Within HSE06 on r2SCAN geometries, a Zn atom (bonded to 4 O; 2.37 Å from the defect) at an O vacancy (charge 0; the missing O was bonded to 1 Ga and 3 Zn; nearest metals Ga at 1.4 Å, Zn at 2.0 Å, Zn at 2.4 Å, Zn at 2.5 Å and Ga at 3.4 Å) in amorphous gallium-zinc oxide (1:2 Ga:Zn) (remark: such values missed their lab check; a learned potential made the glass; includes a lasting rearrangement of the glass) is found to have a zinc-67 quadrupolar coupling C_Q of 24.2 MHz. A Zn atom (bonded to 4 O; 3.03 Å from the defect) (the higher in coupling of 2 such) at an O vacancy (charge 0; the missing O was bonded to 4 Zn; nearest metals Zn at 1.2 Å, Zn at 1.5 Å, Zn at 2.6 Å, Zn at 3.0 Å and Zn at 3.0 Å) in amorphous In-Zn oxide (In:Zn = 1:3) was studied in LAK on r2SCAN geometries (remark: such values missed their lab check; a learned potential made the glass; it may ionize in a larger cell; includes a lasting rearrangement of the glass), where its zinc-67 quadrupolar coupling C_Q equals 25.5 MHz. Within r2SCAN with semicore states, a Zn atom (bonded to 4 O at 1.86 to 2.05 Å) in amorphous In-Ga-Zn oxide (In:Ga:Zn = 2:1:3) (defect-free, quenched sample 4) (remark: such values missed their lab check; a learned potential made the glass) is found to have a zinc-67 quadrupolar coupling C_Q of 27.0 MHz. Within r2SCAN with semicore states, a Zn atom (bonded to 5 O at 1.98 to 2.35 Å) in amorphous Ga-Zn oxide (Ga:Zn = 1:1) (defect-free, quenched sample 5) (remark: such values missed their lab check; a learned potential made the glass) is found to have a zinc-67 quadrupolar coupling C_Q of -23.1 MHz. Within LAK on r2SCAN geometries, a Zn atom (bonded to 5 O; 3.79 Å from the defect) at interstitial H (charge -1; as H on metal; nearest metals In at 1.8 Å, Zn at 1.8 Å, Zn at 2.8 Å, Zn at 2.9 Å and Zn at 3.0 Å) in amorphous indium-zinc oxide (1:5 In:Zn) (remark: such values missed their lab check; a learned potential made the glass; usually not the lowest form at this charge) is found to have a zinc-67 quadrupolar coupling C_Q of 34.2 MHz. Within r2SCAN meta-GGA, a Zn atom (bonded to 4 O; 2.77 Å from the defect) at interstitial H (charge -1; as a hydroxyl; nearest metals Zn at 2.3 Å, Zn at 2.5 Å, Zn at 2.8 Å, Zn at 3.0 Å and Zn at 3.4 Å) in amorphous gallium-zinc oxide (1:5 Ga:Zn) (remark: such values missed their lab check; a learned potential made the glass; metals trap two of the electrons, and in HSE06 such forms are almost never as stable as charge +1; includes a lasting rearrangement of the glass) is found to have a zinc-67 quadrupolar coupling C_Q of 24.4 MHz and an EFG tensor asymmetry of 0.86. Within LAK on r2SCAN geometries, a Zn atom (neighbours O at 1.93, 1.94 and 1.95 Å; H at 1.65 Å; nearest metal In at 2.91 Å; 1.65 Å from the defect) at an O vacancy holding two H (charge +2; as one H on metal and a hydroxyl; the missing O was bonded to 2 In and 1 Zn; nearest metals Zn at 1.9 Å, In at 2.0 Å, In at 2.0 Å, In at 3.2 Å and Zn at 3.9 Å) in amorphous indium-zinc oxide (1:2 In:Zn) (remark: such values missed their lab check; a learned potential made the glass) is found to have a zinc-67 quadrupolar coupling C_Q of 10.3 MHz and an EFG tensor asymmetry of 0.48. Within LAK on r2SCAN geometries, a Zn atom (bonded to 4 O; 3.37 Å from the defect) at an O vacancy with two H 3.4 and 5.8 Å away (charge +2; as one H on metal and a hydroxyl; the missing O was bonded to 2 Ga and 1 Zn; the metals nearest to the vacant site are Ga at 1.7 Å, Ga at 2.0 Å, Zn at 2.2 Å, Ga at 3.3 Å and Zn at 3.4 Å) in amorphous gallium-zinc oxide (2:1 Ga:Zn) (remark: such values missed their lab check; a learned potential made the glass; includes a lasting rearrangement of the glass) is found to have a zinc-67 quadrupolar coupling C_Q of -24.4 MHz.